Calculated properties

ferroelectric orthorhombic zirconium(IV) oxide, substitutional As on the Zr site (AsZr); DD-RSH-CAM; nearest-neighbor As-O distance (charge state +1): 1.77 Å; off-center distance of the As dopant, charge state +1: 0.28 Å; nearest-neighbor As-O distance (charge state -1): 1.79 Å; off-center distance of the As dopant, charge state -1: 0.46 Å
ceria (CeO2) (Fm-3m), As on Ce's site; r2SCAN meta-GGA; nearest-neighbor As-O distance (charge state +1): 1.74 Å; off-center distance of the As dopant, charge state +1: 0.00 Å
α-quartz germanium(IV) oxide, substitutional As on the Ge site (AsGe); r2SCAN meta-GGA; nearest-neighbor As-O distance (charge state -1): 1.78 Å; off-center distance of the As dopant, charge state -1: 0.29 Å
anatase titanium(IV) oxide, substitutional As on the O site (AsO); DD-RSH-CAM (remark: this charge state isn't settled); nearest-neighbor As-O distance (charge state +7): 1.71 Å; off-center distance of the As dopant, charge state +7: 1.87 Å; nearest-neighbor As-O distance (charge state +5): 1.77 Å; off-center distance of the As dopant, charge state +5: 2.16 Å; nearest-neighbor As-Ti distance (charge state -1): 2.33 Å; off-center distance of the As dopant, charge state -1: 0.81 Å
α-niobium(IV) oxide (I4₁/a, tetragonal), As interstitial (Asᵢ); r2SCAN meta-GGA (remark: this charge state isn't settled); nearest-neighbor As-O distance (charge state +1): 1.88 Å; nearest-neighbor As-Nb distance (charge state -1): 2.44 Å; nearest-neighbor As-Nb distance (charge state -2): 2.46 Å